Within r2SCAN+rVV10, Bi2AlY5 (Pbam, orthorhombic) is found to have a site-projected magnetic moment of Al of -0.08 μB and a site-projected magnetic moment of Bi of -0.04 μB. Within r2SCAN+U, Cs2Mn3ScF12 (R-3m) is found to have a site-projected magnetic moment of Mn of 3.95 μB. Within r2SCAN+rVV10, PuYRb2S4 (P2/m, monoclinic) is found to have a site-projected magnetic moment of Pu of 4.73 μB. BaPuO8Te2 (C2/m, monoclinic) was studied in r2SCAN+rVV10, where its site-projected magnetic moment of Pu equals 1.68 μB. Within DFT-r2SCAN, Pd5Fe (P-62m, hexagonal) is found to have a site-projected magnetic moment of Fe of 3.60 μB. Zr3CoNiRhAl3 (P-6) was studied in DFT-r2SCAN, where its site-projected magnetic moment of Zr equals -0.05 μB, its site-projected magnetic moment of Co equals 0.95 μB and its site-projected magnetic moment of Rh equals -0.04 μB. KCaTiCl6 (C2/c) was studied in r2SCAN+U+rVV10, where its site-projected magnetic moment of Ti equals 0.84 μB. Within DFT-r2SCAN, FeNb3Ta4 (P4/mmm, tetragonal) is found to have a site-projected magnetic moment of Fe of 1.89 μB. Within r2SCAN+rVV10, K2PaCl6 (C2/m) is found to have a site-projected magnetic moment of Pa of 0.92 μB. PuFr3F7 (Cm, monoclinic) was studied in DFT-r2SCAN, where its site-projected magnetic moment of Pu equals 3.52 μB. PaTl6Cl12 (R-3, rhombohedral) was studied in r2SCAN+rVV10, where its site-projected magnetic moment of Tl equals 0.04 μB. NpNaKBr6 (P-31c, trigonal) was studied in r2SCAN+rVV10, where its site-projected magnetic moment of Np equals 2.97 μB. Within DFT-r2SCAN, Pt3Ni4Mo (Immm, orthorhombic) is found to have a site-projected magnetic moment of Mo of 0.18 μB. Ru2CoHfC (P4/mmm, tetragonal) was studied in DFT-r2SCAN, where its site-projected magnetic moment of Hf equals -0.09 μB, its site-projected magnetic moment of Co equals 1.06 μB and its site-projected magnetic moment of Ru equals 0.15 μB. Rb3Ag2CoF9 (C2/m) was studied in r2SCAN+U, where its site-projected magnetic moment of Ag equals -0.25 μB and its site-projected magnetic moment of Co equals 3.07 μB. ZnRh2Ni8 (C2/m, monoclinic) was studied in DFT-r2SCAN, where its site-projected magnetic moment of Rh equals 0.77 μB and its site-projected magnetic moment of Zn equals -0.04 μB.